{"compound": "intermediate complex in the ligand exchange CoCl2 + SiH2Cl2 → CoHCl + SiHCl3 in the gas phase", "system": "quartet, with both the old and the new bonds, off the path", "method": "ωB97X-D3(BJ)", "total spin population on the atoms of the first reactant": 2.85}
{"compound": "the transition state of the gas-phase abstraction Al(CH3)2Cl + O → Al(CH2)(CH3)Cl + OH", "system": "triplet path", "method": "ωB97X-D3(BJ)", "total spin population on the atoms of the first reactant": 1.39}